1. Mg5Rh3 (space group P4/mmm): r2SCAN+rVV10 formation energy per atom -0.41 eV per atom
2. Ca12Bi7GaGe12O48 (space group R-3): r2SCANh formation energy per atom -2.22 eV per atom
3. antiperovskite Sc3InN, C at an interstitial site: r²SCAN binding energy of an extra carbon atom to the host lattice -0.53 eV, volume change on inserting one C atom 6.5 Å^3, change in total magnetization of the cell upon insertion of one C atom 0.00 μB
4. Fe5RhAl6 (space group P2/m): r²SCAN minimum site-exchange energy of two unlike atoms 0.08 eV